DFT results

We ran r²SCAN on SrPd4CuSb2 (space group R-3m) and found that its Bader volume averaged over Sr sites is 19.9 Å^3, its Bader volume averaged over Pd sites is 20.2 Å^3, its Bader volume averaged over Cu sites is 11.3 Å^3 and its Bader volume averaged over Sb sites is 23.0 Å^3.

We ran r²SCAN on NbAu4Zn (space group P4/mmm, #123) and found that its Bader volume averaged over Nb sites is 14.0 Å^3, its Bader volume averaged over Au sites is 19.1 Å^3 and its Bader volume averaged over Zn sites is 10.9 Å^3.

We ran r²SCAN on VW2 (space group Fmmm) and found that its Bader volume averaged over V sites is 11.1 Å^3 and its Bader volume averaged over W sites is 17.0 Å^3.

When FrHgF5 (space group Imma) is calculated with r²SCAN, the Bader volume averaged over Fr sites is 39.9 Å^3, the Bader volume averaged over Hg sites is 14.3 Å^3 and the Bader volume averaged over F sites is 16.9 Å^3.

We ran r2SCAN+rVV10 on ytterbium(III) chloride (space group P42/mnm, #136) and found that its Bader volume averaged over Yb sites is 13.8 Å^3 and its Bader volume averaged over Cl sites is 31.9 Å^3.

When YRuAl (space group Pbcm, #57) is calculated with r²SCAN, the Bader volume averaged over Y sites is 16.3 Å^3, the Bader volume averaged over Ru sites is 31.2 Å^3 and the Bader volume averaged over Al sites is 10.9 Å^3.

When Sr2CaPt2 (space group P4/mbm) is calculated with r²SCAN, the Bader volume averaged over Sr sites is 20.2 Å^3, the Bader volume averaged over Ca sites is 20.0 Å^3 and the Bader volume averaged over Pt sites is 36.9 Å^3.

When Na2Yb2B2TeO10 (space group P21/c, #14) is calculated with r²SCAN, the Bader volume averaged over Na sites is 8.6 Å^3, the Bader volume averaged over Yb sites is 12.2 Å^3, the Bader volume averaged over B sites is 1.5 Å^3, the Bader volume averaged over Te sites is 8.5 Å^3 and the Bader volume averaged over O sites is 14.7 Å^3.

We ran r²SCAN on Ca2Ag2Ga (space group C2/m, #12) and found that its Bader volume averaged over Ca sites is 15.8 Å^3, its Bader volume averaged over Ag sites is 32.8 Å^3 and its Bader volume averaged over Ga sites is 24.2 Å^3.

When TlLuGeTe3 (space group P21/m) is calculated with r2SCAN+rVV10, the Bader volume averaged over Tl sites is 31.1 Å^3, the Bader volume averaged over Lu sites is 15.7 Å^3, the Bader volume averaged over Ge sites is 21.1 Å^3 and the Bader volume averaged over Te sites is 42.0 Å^3.

We ran r²SCAN on Sc2Zr4Al3N3 (space group C2/c, #15) and found that its Bader volume averaged over Sc sites is 10.7 Å^3, its Bader volume averaged over Zr sites is 14.8 Å^3, its Bader volume averaged over Al sites is 25.7 Å^3 and its Bader volume averaged over N sites is 12.9 Å^3.

We ran r²SCAN on CsTlCaF6 (space group Imma, #74) and found that its Bader volume averaged over Cs sites is 42.5 Å^3, its Bader volume averaged over Tl sites is 15.1 Å^3, its Bader volume averaged over Ca sites is 11.6 Å^3 and its Bader volume averaged over F sites is 18.1 Å^3.

When WMnP2 (space group P63/mmc) is calculated with r²SCAN, the Bader volume averaged over W sites is 14.0 Å^3, the Bader volume averaged over Mn sites is 9.7 Å^3 and the Bader volume averaged over P sites is 16.1 Å^3.

When Ti3NiPd3As4 (space group Pm, #6) is calculated with r²SCAN, the Bader volume averaged over Ti sites is 10.4 Å^3, the Bader volume averaged over Ni sites is 12.9 Å^3, the Bader volume averaged over Pd sites is 17.9 Å^3 and the Bader volume averaged over As sites is 20.0 Å^3.

When NaNp5S8 (space group I-4) is calculated with r²SCAN, the Bader volume averaged over Na sites is 9.0 Å^3, the Bader volume averaged over Np sites is 20.1 Å^3 and the Bader volume averaged over S sites is 25.0 Å^3.

When MoC4O4F6 (space group P-1, #2) is calculated with r2SCAN+U+rVV10, the Bader volume averaged over Mo sites is 15.7 Å^3, the Bader volume averaged over C sites is 3.8 Å^3, the Bader volume averaged over O sites is 15.8 Å^3 and the Bader volume averaged over F sites is 14.6 Å^3.

We ran r²SCAN on UZrS3 (space group Pnma, #62) and found that its Bader volume averaged over U sites is 19.6 Å^3, its Bader volume averaged over Zr sites is 13.8 Å^3 and its Bader volume averaged over S sites is 22.8 Å^3.

When Tl3Pu2VSe6 (space group C2/m) is calculated with r2SCAN+rVV10, the Bader volume averaged over Tl sites is 30.0 Å^3, the Bader volume averaged over Pu sites is 20.9 Å^3, the Bader volume averaged over V sites is 12.3 Å^3 and the Bader volume averaged over Se sites is 30.9 Å^3.

We ran r²SCAN on K3NaCu2P2 (space group Pm, #6) and found that its Bader volume averaged over K sites is 21.7 Å^3, its Bader volume averaged over Na sites is 11.7 Å^3, its Bader volume averaged over Cu sites is 22.4 Å^3 and its Bader volume averaged over P sites is 37.7 Å^3.

When ZrIrAl5 (space group P4/mmm) is calculated with r²SCAN, the Bader volume averaged over Zr sites is 16.2 Å^3, the Bader volume averaged over Ir sites is 39.8 Å^3 and the Bader volume averaged over Al sites is 12.6 Å^3.

When CaZnF5 (space group C2/c, #15) is calculated with r²SCAN, the Bader volume averaged over Ca sites is 11.7 Å^3, the Bader volume averaged over Zn sites is 7.3 Å^3 and the Bader volume averaged over F sites is 15.9 Å^3.

When Ho2Cu(SO4)2(TeO3)2 (space group P-1, #2) is calculated with r2SCAN+U, the Bader volume averaged over Ho sites is 12.8 Å^3, the Bader volume averaged over Cu sites is 8.8 Å^3, the Bader volume averaged over Te sites is 17.9 Å^3, the Bader volume averaged over S sites is 3.5 Å^3 and the Bader volume averaged over O sites is 14.3 Å^3.

We ran r²SCAN on Hf6RhSb2 (space group P-62m, #189) and found that its Bader volume averaged over Hf sites is 17.5 Å^3, its Bader volume averaged over Rh sites is 25.0 Å^3 and its Bader volume averaged over Sb sites is 29.3 Å^3.

When CuTi2S4 (space group R-3m) is calculated with r²SCAN, the Bader volume averaged over Cu sites is 12.8 Å^3, the Bader volume averaged over Ti sites is 9.2 Å^3 and the Bader volume averaged over S sites is 23.0 Å^3.

We ran r²SCAN on HoZnSn2 (space group P4/nmm, #129) and found that its Bader volume averaged over Ho sites is 17.6 Å^3, its Bader volume averaged over Zn sites is 17.4 Å^3 and its Bader volume averaged over Sn sites is 28.2 Å^3.

When Tl6PuBr8 (space group P-31m, #162) is calculated with r2SCAN+U, the Bader volume averaged over Tl sites is 32.7 Å^3, the Bader volume averaged over Pu sites is 23.7 Å^3 and the Bader volume averaged over Br sites is 37.4 Å^3.

When W3Te2Se4 (space group P-6m2) is calculated with r2SCAN+rVV10, the Bader volume averaged over W sites is 15.1 Å^3, the Bader volume averaged over Te sites is 28.0 Å^3 and the Bader volume averaged over Se sites is 26.2 Å^3.

We ran r²SCAN on PbTh2N2 (space group I4/mmm) and found that its Bader volume averaged over Pb sites is 46.8 Å^3, its Bader volume averaged over Th sites is 22.6 Å^3 and its Bader volume averaged over N sites is 14.2 Å^3.

When Mg4MnSe5 (space group C2/m, #12) is calculated with r²SCAN, the Bader volume averaged over Mg sites is 6.1 Å^3, the Bader volume averaged over Mn sites is 12.5 Å^3 and the Bader volume averaged over Se sites is 33.5 Å^3.

When HfRhAl (space group Pnma, #62) is calculated with r²SCAN, the Bader volume averaged over Hf sites is 14.8 Å^3, the Bader volume averaged over Rh sites is 27.2 Å^3 and the Bader volume averaged over Al sites is 8.4 Å^3.

We ran r2SCAN+rVV10 on MgCdSn2P4 (space group I-4, #82) and found that its Bader volume averaged over Mg sites is 6.8 Å^3, its Bader volume averaged over Cd sites is 21.9 Å^3, its Bader volume averaged over Sn sites is 22.2 Å^3 and its Bader volume averaged over P sites is 31.7 Å^3.

We ran r²SCAN on PdGaSn3 (space group C2/m, #12) and found that its Bader volume averaged over Pd sites is 20.6 Å^3, its Bader volume averaged over Ga sites is 18.6 Å^3 and its Bader volume averaged over Sn sites is 25.5 Å^3.